At the a mean-field microkinetic model on optB88-vdW//rev-vdW-DF2 (worse than guessing on published processes) level, thermal atomic layer deposition of iridium on Ir(111) from iridium acetylacetonate (Ir(acac)3) and H2O2 (doses: 10 Pa for 2 s then 100 Pa for 10 s, with 5 s purges, acac: acetylacetonate) (remark: this model missed its lab check; the model has no sink for the precursor's carbon, so any that stays limits growth; self-limited growth) shows a net Ir growth per cycle (300 °C) of 0.82 atoms/nm².